[r2SCAN+rVV10] hydroxylated (101) face of α-cristobalite SiO2 with 4.9 OH nm⁻² present as single silanols, band of the twist of CH2 bonded to C and Mo (mixed with the rock of CH3 bonded to C; one mode per cell) at the reacting site after the step O-MoCl4* + AlEt3 → O-MoEtCl3* + AlEt2Cl (earlier: MoCl5 binds at O-H and loses Cl as HCl), 1.6 nm² cell (remark: not checked against measurements; the product may have lower forms): integrated IR absorption intensity per cell, polarised along the surface normal = 0.7 km/mol